Ba2Pd6ZnAs in C2/m
functional: r²SCAN
nearest neighbours (Pd–As): 2.45 Å
nearest neighbours (Pd–Zn): 2.54 Å
nearest neighbours (Ba–Pd): 3.19 Å

vanadium dodecaberyllide in #139
functional: r²SCAN
volume: 8 Å³/atom

Hg3GeTe2F6 in #12
functional: r²SCAN+rVV10 shifted to the HSE06 gap
onset of direct absorption at 1 per μm: 3.36 eV
calculated onset above band gap: 0.25 eV
onset of direct absorption at 10 per μm: 3.48 eV
direct absorption at 589 nm: 0.00 per μm
efficiency of an ideal solar cell 0.5 μm thick by direct absorption: 1.7 %

Mg4Rh3Au in #166
functional: r²SCAN
elastic constant (C11): 213 GPa
elastic constant (C12): 82.6 GPa
elastic constant (C13): 69.8 GPa
elastic constant (C33): 227 GPa
elastic constant (C44): 54.7 GPa
elastic constant (C14): -15.1 GPa

Ag3MoO3F3 in R3
functional: r²SCAN
r2SCAN gap without the coupling: 2.13 eV

Nb2RuTe4 in #12
functional: r²SCAN
bulk modulus: 89 GPa

Ca6P2N in #14
functional: r²SCAN+rVV10
magnetisation: 0.052 T
spin polarisation at Fermi level: 100 %

TiSiTe3 in R-3
functional: r²SCAN+rVV10
electron density of states mass: 4.3 m_e
effective density of conduction states at 300 K: 2.3e+20 per cm³
distance to the next conduction band of its spin: 0.01 eV
hole mass: 2.7 m_e
hole density of states mass: 5.6 m_e
effective density of valence states at 300 K: 3.4e+20 per cm³

URhGa5 in #123
functional: r²SCAN
plasma frequency: 3.27 eV
rms Fermi velocity: 4.43 ×10⁵ m/s
resistivity times mean free path: 21.6 ×10⁻¹⁶ Ω m²
lowest plasma frequency: 2.78 eV
highest plasma frequency: 3.49 eV
resistivity times mean free path along best axis: 19.7 ×10⁻¹⁶ Ω m²

Ca4CoNi2C5 in #12
functional: r²SCAN
mean field temperature: 684 K
Curie Weiss temperature: -744 K

ordered SrSe0.75S0.25 in #123
functional: r²SCAN+rVV10
energy above hull: 8 meV/atom
cohesive energy: 4.77 eV/atom
density: 4.34 g/cm³

Cs2HgF6 in #186
functional: r²SCAN
formation energy: -2.0 eV/atom

C17H20N2 in P21
functional: r²SCAN+rVV10 shifted to the HSE06 gap
refractive index at long wavelengths: 1.82
electronic permittivity: 3.33
refractive index at 589 nm: 1.91
birefringence at long wavelengths: 0.313
birefringence at 589 nm: 0.442
Abbe number: 10

CaHfPd6 in #123
functional: r²SCAN
field gradient Vzz (Ca): 0.21 ×10²¹ V/m²
field gradient's asymmetry (Ca): 0.00
quadrupole coupling size (Ca): 0.206 MHz
highest NQR line (Ca): 0.044 MHz
field gradient Vzz (Hf): -1.56 ×10²¹ V/m²
field gradient's asymmetry (Hf): 0.00

SrNi2Ga5 in #71
functional: r²SCAN
elastic constant (C44): 46.5 GPa
elastic constant (C55): 46.8 GPa
elastic constant (C66): 64.2 GPa

LiCuAu2 in P4/mmm
functional: r²SCAN
permittivity at 633 nm (ε1): -12
permittivity at 633 nm (ε2): 5.7

CaAg4 in #87
functional: r²SCAN
permittivity at 633 nm (ε1): -15
permittivity at 633 nm (ε2): 12

InTiSbO6 in P-31c
functional: r²SCAN
elastic constant (C11): 330 GPa
elastic constant (C12): 152 GPa
elastic constant (C13): 116 GPa
elastic constant (C33): 212 GPa
elastic constant (C44): 78.2 GPa
elastic constant (C15): 4.9 GPa

K3NbSe4 in #62
functional: r²SCAN+rVV10
energy above hull: 0.0 meV/atom
cohesive energy: 3.86 eV/atom
density: 3.43 g/cm³

C24H24MnN6O4 in #2
functional: r²SCAN+rVV10
electrons per atom (filled shells, C 2p): 2.6
band centre from the valence band top (filled shells, C 2p): -6.12 eV
electrons per atom (filled shells, O 2p): 4.7
band centre from the valence band top (filled shells, O 2p): -4.47 eV

BiMnO(AsO4) in #2
functional: r²SCAN+U
mean Bader basin volume (Bi): 20.0 Å³
mean Bader basin volume (Mn): 10.3 Å³
mean Bader basin volume (As): 7.9 Å³
mean Bader basin volume (O): 14.6 Å³

Mo2MnB2 in Immm
functional: r²SCAN
resistivity times mean free path along worst axis: 11.6 ×10⁻¹⁶ Ω m²
spin polarisation of current: -25 %

C20H10O2 in #15
functional: r²SCAN+rVV10
distance to the next valence band: 0.00 eV

Ag2Zn2Al in #15
functional: r²SCAN
shear modulus: 42.9 GPa
Young's modulus: 113 GPa
Poisson ratio: 0.32
density: 7.97 g/cm³
hydrostatic bulk modulus: 103 GPa
universal anisotropy index: 0.16

YRhF7 in P21/c
functional: r²SCAN
bulk over shear modulus: 1.64
longitudinal sound speed: 4.82 km/s
transverse sound speed: 2.79 km/s
mean sound speed: 3.10 km/s
Debye temperature: 384 K
minimum lattice thermal conductivity: 1.0 W/(m K)

Sc2SiO4(CO3) in #2
functional: r²SCAN + spin-orbit coupling
valence spin splitting: 0.00 meV
valence spin splitting coefficient α: 0.00 eV Å
conduction spin splitting: 0.00 meV
conduction spin splitting coefficient α: 0.00 eV Å

Tl2CaOsO6 in #12
functional: r²SCAN shifted to the HSE06 gap
calculated onset above band gap: 1.48 eV
onset of direct absorption at 10 per μm: 2.00 eV
direct absorption at 589 nm: 26 per μm
efficiency of an ideal solar cell 0.5 μm thick by direct absorption: 2.1 %

Ba2LuO3Br in #129
functional: r²SCAN
hole mass (in the ab plane): 1.3 m_e

MnSO3 in P21/c
functional: r²SCAN+U
elastic constant (C44): 22.5 GPa
elastic constant (C55): 20.6 GPa
elastic constant (C66): 17.8 GPa
elastic constant (C15): 4.6 GPa
elastic constant (C25): 1.7 GPa
elastic constant (C35): 4.2 GPa

Sr4CaYCu4Ga2O14 in #5
functional: r²SCAN
field gradient Vzz (Ca): -1.22 ×10²¹ V/m²
field gradient's asymmetry (Ca): 0.08
quadrupole coupling size (Ca): 1.21 MHz
highest NQR line (Ca): 0.259 MHz
field gradient Vzz (Y): -5.18 ×10²¹ V/m²
field gradient's asymmetry (Y): 0.12

CaMn4O8 in #12
functional: r²SCAN+U
field gradient Vzz (Ca): -5.05 ×10²¹ V/m²
field gradient's asymmetry (Ca): 0.30
quadrupole coupling size (Ca): 4.98 MHz
highest NQR line (Ca): 1.06 MHz

Sr2Ag2Sn3 in #12
functional: r²SCAN
unscreened plasma energy of free electrons: 3.90 eV
least unscreened plasma energy over polarisations: 3.76 eV
lowest plasmon: 11.58 eV
plasmonic quality −ε1/ε2 at 633 nm: 0.34
sunlight absorbed by an opaque piece: 41 %
daylight through a 10 nm film: 29 %